TiNbO₄ (100) (space group P-42₁m), 4.8 Å thick by PBE => DOS within ~0.2 eV of E_F 0.519 states/eV per atom, spin polarization ratio near the Fermi energy 48.60 %, maximum local spin moment 0.260 μ_B
Ni₃Sn₂Sb₂ (110) (space group C2/m), 11.3 Å thick by vdW-DF-cx => DOS within ~0.2 eV of E_F 0.361 states/eV per atom
Pt2Si (space group I4/mmm) by PBE => DOS within ~0.2 eV of E_F 0.253 states/eV per atom, mean Fermi velocity ⟨v_F⟩ 10.44 10⁵ m/s
CoPtGeSi (010) (space group Pmc2₁), 6.0 Å thick by r2SCAN => DOS within ~0.2 eV of E_F 0.514 states/eV per atom
Fe₂SeTe (space group P4mm), freestanding sheet, 4-layer stack by rev-vdW-DF2 => DOS within ~0.2 eV of E_F 0.744 states/eV per atom, spin polarization ratio near the Fermi energy -0.16 %, maximum local spin moment 1.777 μ_B
germanium (space group P6₃/mmc) by WC => DOS within ~0.2 eV of E_F 0.434 states/eV per atom, mean Fermi velocity ⟨v_F⟩ 12.64 10⁵ m/s
AuCu₅, slab model of the (001) surface, approximately 13 Å thick, {111} in cubic notation by PBE => DOS within ~0.2 eV of E_F 0.308 states/eV per atom
SbGaSe₂Te (space group C2/m), freestanding sheet, 1L nanosheet by PBE+D3(BJ) => DOS within ~0.2 eV of E_F 0.312 states/eV per atom